Ti3O5 [Cmcm]
functional: HSE06
HSE06 Young's modulus: 206 GPa
HSE06 shear modulus G: 78 GPa
bulk modulus K at the HSE06 level: 190 GPa
modulus of elasticity in the stiffest direction: 250 GPa

WSiO4 [C2/m]
functional: HSE06
HSE06 Young's modulus: 455 GPa
HSE06 shear modulus G: 180 GPa
K: 320 GPa